{"formula": "LiNbO2", "sg": "P63/mmc", "xc": "r²SCAN", "mean vibrational wavenumber of the Li sublattice [cm⁻¹]": 336, "mean vibrational wavenumber of the Nb sublattice [cm⁻¹]": 291, "mean vibrational wavenumber of the O sublattice [cm⁻¹]": 467}
{"formula": "BaThBr6", "sg": "Pmma, No. 51", "xc": "r2SCAN and r2SCAN+rVV10", "optical dielectric constant": 4.16, "phonon contribution to the static permittivity": 6.30, "optical refractive index": 2.04, "birefringence": 0.133, "sub-bandgap reflectance": 0.117, "electronic part of the polarisability (α_el) [Å³ per formula unit]": 30.4}
{"formula": "spinel zinc aluminum selenide", "case": "absolute temperature 600 K", "xc": "r²SCAN", "phonon frequency below which 50% of the heat is carried for a grain size of 100 nm [cm⁻¹]": 62, "phonon frequency below which 90% of the heat is carried for a grain size of 100 nm [cm⁻¹]": 147}
{"formula": "heazlewoodite-type trinickel diselenide", "xc": "r²SCAN", "superconducting critical temperature T_c at μ* = 0.10 [K]": 0.00, "superconducting critical temperature T_c at μ* = 0.16 [K]": 0.00}
{"formula": "Li2VO2(PO4)", "sg": "Pna2_1, No. 33", "xc": "r²SCAN", "remark": "signs depend on the cell's orientation", "SHG coefficient d32 [pm/V]": -3.27, "SHG coefficient d31 [pm/V]": 2.05, "SHG coefficient d33 [pm/V]": 0.32}
{"formula": "BaPtSi", "sg": "P2_13, No. 198", "xc": "r2SCAN + spin-orbit coupling", "remark": "The undoped crystal's own electrons and holes change the coefficient by 10 μV/K or more up to 10²¹ per cm³ at 300 K, up to 10²¹ at 600 K and up to 10²¹ at 900 K, and the second set's often at heavier doping and lower temperature too. Those values hang on the overlap, and on giving electrons and holes the same relaxation time. HSE06 gives these bands no gap", "300 K thermoelectric power (TEP) without doping [μV/K]": 5, "600 K thermoelectric power (TEP) without doping [μV/K]": 10, "900 K thermoelectric power (TEP) without doping [μV/K]": 14}
{"formula": "SnGeS3", "sg": "P2_1/c, No. 14", "case": "holes", "xc": "r2SCAN + spin-orbit coupling", "maximum power factor divided by relaxation time at room temperature [×10¹⁰ W/(m K² s)]": 5.0, "maximum power factor divided by relaxation time at 600 K [×10¹⁰ W/(m K² s)]": 14, "maximum power factor divided by relaxation time at 900 K [×10¹⁰ W/(m K² s)]": 23}
{"formula": "SrTeS2", "sg": "C2/c, No. 15", "case": "holes", "xc": "r2SCAN + spin-orbit coupling", "remark": "The undoped crystal's own electrons and holes change the coefficient by 10 μV/K or more up to 10¹⁹ per cm³ at 900 K, and the second set's often at heavier doping and lower temperature too. Those values, of which some even have their sign reversed, hang on the gap, and on giving electrons and holes the same relaxation time. r2SCAN usually makes a gap too narrow. HSE06 gives these bands a gap of 1.45 eV", "thermoelectric power (TEP) at 600 K with doping of 1e+18 per cubic centimetre [μV/K]": 758, "thermoelectric power (TEP) at 600 K with doping of 1e+19 per cubic centimetre [μV/K]": 566, "thermoelectric power (TEP) at 600 K with doping of 1e+20 per cubic centimetre [μV/K]": 368, "thermoelectric power (TEP) at 600 K with doping of 1e+21 per cubic centimetre [μV/K]": 169}
{"formula": "Sb2S3 (antimony trisulfide)", "sg": "P2_1/c, No. 14", "case": "electrons", "xc": "HSE06 + spin-orbit coupling", "thermoelectric power (TEP) at 600 K with doping of 1e+18 per cubic centimetre [μV/K]": -591, "thermoelectric power (TEP) at 600 K with doping of 1e+19 per cubic centimetre [μV/K]": -395, "thermoelectric power (TEP) at 600 K with doping of 1e+20 per cubic centimetre [μV/K]": -213, "thermoelectric power (TEP) at 600 K with doping of 1e+21 per cubic centimetre [μV/K]": -97}
{"formula": "Ca3CuRhO6", "sg": "C2/c", "xc": "r²SCAN", "mean vibrational wavenumber of the Ca sublattice [cm⁻¹]": 207, "mean vibrational wavenumber of the Cu sublattice [cm⁻¹]": 211, "mean vibrational wavenumber of the Rh sublattice [cm⁻¹]": 268, "mean vibrational wavenumber of the O sublattice [cm⁻¹]": 396}
{"formula": "SrMgIn3", "sg": "I-4m2, No. 119", "xc": "r²SCAN", "electron-phonon resistivity at 300 K [micro-ohm cm]": 19.0}
{"formula": "HfTiS4", "sg": "P2/m", "case": "electrons", "xc": "r2SCAN + spin-orbit coupling", "remark": "The undoped crystal's own electrons and holes change the coefficient by 10 μV/K or more up to 10¹⁹ per cm³ at 600 K and up to 10²⁰ at 900 K, and the second set's often at heavier doping and lower temperature too. Those values, of which some even have their sign reversed, hang on the gap, and on giving electrons and holes the same relaxation time. r2SCAN usually makes a gap too narrow. HSE06 gives these bands a gap of 1.08 eV", "thermoelectric power (TEP) at 900 K with doping of 1e+18 per cubic centimetre [μV/K]": 64, "thermoelectric power (TEP) at 900 K with doping of 1e+19 per cubic centimetre [μV/K]": -96, "thermoelectric power (TEP) at 900 K with doping of 1e+20 per cubic centimetre [μV/K]": -343, "thermoelectric power (TEP) at 900 K with doping of 1e+21 per cubic centimetre [μV/K]": -182}